Simulation summary

ThBe₂H₂ in Pmna, no. 53
functional: r²SCAN
mass density: 7.44 g cm⁻³
E_compound − E_competing phases: 88 meV/atom
cohesion energy: 3.95 eV per atom
DOS at EF: 0.13 per eV per atom

NaZr₂AsTe₂ in R3̄m, no. 166
functional: r2SCAN+rVV10
mass density: 5.95 g cm⁻³
E_compound − E_competing phases: -46 meV/atom
cohesion energy: 4.77 eV per atom
DOS at EF: 0.30 per eV per atom

orthorhombic LaGaO3 in Pnma
functional: r²SCAN
mass density: 7.21 g cm⁻³
E_compound − E_competing phases: -16 meV/atom
cohesion energy: 6.02 eV per atom
measured: density 7.208 g/cm³ (perovskite, from unit-cell volume)

HfNbTe in P4/nmm
functional: optB88-vdW
mass density: 9.42 g cm⁻³
DOS at EF: 0.78 per eV per atom

He₂MgNiF₆ in R3̄, no. 148
functional: r2SCAN+U
mass density: 3.21 g cm⁻³
E_compound − E_competing phases: 57 meV/atom

CaBr₂ in Pnma, no. 62
functional: r2SCAN+rVV10
mass density: 4.05 g cm⁻³
E_compound − E_competing phases: 57 meV/atom
cohesion energy: 3.97 eV per atom
measured: CaBr2 (Pnnm): density 3.4 g/cm³ (298 K), cohesive energy 3.76 eV per atom (heats of formation)

BrCl in Cmcm, no. 63, no spin
functional: r2SCAN+rVV10
mass density: 3.41 g cm⁻³
cohesion energy: 1.53 eV per atom

trirutile-type Li₂GeF₆
functional: r²SCAN
mass density: 3.64 g cm⁻³
E_compound − E_competing phases: -73 meV/atom
cohesion energy: 4.31 eV per atom

V2OsSi in F-43m
functional: r²SCAN
mass density: 10.13 g cm⁻³
E_compound − E_competing phases: 68 meV/atom
cohesion energy: 6.03 eV per atom
DOS at EF: 0.62 per eV per atom

Sr₂TiTaO₅S in P4mm, no. 99
functional: r²SCAN
mass density: 5.92 g cm⁻³
cohesion energy: 6.40 eV per atom
DOS at EF: 0.16 per eV per atom

LiZnN in P6₃mc, no. 186
functional: rev-vdW-DF2
mass density: 4.87 g cm⁻³
measured: LiZnN (antifluorite type, F-43m): density 4.61 g/cm³

Cs₂TlAs₅S₉ in P1, no. 1
functional: r²SCAN
mass density: 3.55 g cm⁻³
E_compound − E_competing phases: 66 meV/atom
cohesion energy: 3.06 eV per atom

Na₂Zr(O₂)₃ in P6̄2m, no. 189
functional: r²SCAN
mass density: 3.09 g cm⁻³
E_compound − E_competing phases: 341 meV/atom
cohesion energy: 4.31 eV per atom

Ni₃ZnInS₂ in R3̄m, no. 166
functional: r²SCAN
mass density: 6.59 g cm⁻³
cohesion energy: 3.83 eV per atom
DOS at EF: 0.421 per eV per atom

Li₂VP₂ in P3̄m1, no. 164
functional: r²SCAN
mass density: 2.85 g cm⁻³
E_compound − E_competing phases: 187 meV/atom
cohesion energy: 3.54 eV per atom
DOS at EF: 0.41 per eV per atom

TlCl in Cmcm, no. 63
functional: r2SCAN+rVV10
mass density: 6.78 g cm⁻³
E_compound − E_competing phases: 14 meV/atom
cohesion energy: 3.03 eV per atom
measured: TlCl (Pm-3m): cohesive energy 121.7 kcal/mol; TlCl (cubic, Pm-3m): density 7 g/cm³ (293 K)

Tl₂SnF₆ in P3̄m1, no. 164
functional: r²SCAN
mass density: 7.02 g cm⁻³
E_compound − E_competing phases: -56 meV/atom
cohesion energy: 3.88 eV per atom

Y₃InN in Pm3̄m, no. 221
functional: r²SCAN
mass density: 5.91 g cm⁻³
E_compound − E_competing phases: -98 meV/atom
DOS at EF: 0.40 per eV per atom

Hf₂Rh in I4/mcm, no. 140
functional: r2SCAN+rVV10
mass density: 13.28 g cm⁻³
E_compound − E_competing phases: 58 meV/atom
cohesion energy: 7.02 eV per atom
DOS at EF: 1.12 per eV per atom

LiSc₂TcAg₂ in P4/mmm, no. 123
functional: GGA-PBEsol
mass density: 6.71 g cm⁻³
DOS at EF: 0.55 per eV per atom

WNiP₂ in P6₃/mmc, no. 194
functional: r²SCAN
mass density: 9.41 g cm⁻³
E_compound − E_competing phases: -49 meV/atom
cohesion energy: 5.36 eV per atom
DOS at EF: 0.24 per eV per atom

HfCu in P4/nmm, no. 129
functional: GGA-PBEsol
mass density: 12.31 g cm⁻³
DOS at EF: 0.55 per eV per atom

ScTaS₂ in P6̄m2, no. 187
functional: r²SCAN
mass density: 7.36 g cm⁻³
cohesion energy: 5.93 eV per atom
DOS at EF: 0.195 per eV per atom

YBeAlSi₂ in P3m1, no. 156
functional: r²SCAN
mass density: 3.20 g cm⁻³
E_compound − E_competing phases: 123 meV/atom
cohesion energy: 4.50 eV per atom
DOS at EF: 0.16 per eV per atom